Calculated properties

## Li2Pt(21-30) surface (P6/mmm)
DFT (r2SCAN) results
vacuum work function: 3.2 eV

## Fe4Ni5(107) surface (I4/mmm)
DFT (r2SCAN) results
vacuum work function: 4.8 eV

## YNi4As2(211) surface (P42/mnm), no spin
DFT (r2SCAN) results
vacuum work function: 4.2 eV

## La2TiN3 (C2/c), (10-1) surface
DFT (r2SCAN) results
vacuum work function: 2.2 eV